{"formula": "fluorinated rutile SnO2(110), with 9.3 F per nm²", "case": "top Sn atom (originally bonded to 5 O and 1 F) carrying 1 NMe2 (the surface has 1 F fewer), 1.29 nm² cell", "xc": "r2SCAN+rVV10", "remark": "a ligand is more a radical than an anion; electrons also move or pair; its electronic state is in doubt; sensitive to the slab's thickness", "Bader partial charge on the tin atom [e]": 2.55, "overall QTAIM (Bader) charge of the ligands [e]": 0.22, "outward shift of the Sn atom [Å]": -0.01, "shortest bond length between the Sn atom and the surface [Å]": 2.06, "residual coordination number of the Sn atom to the surface": 5}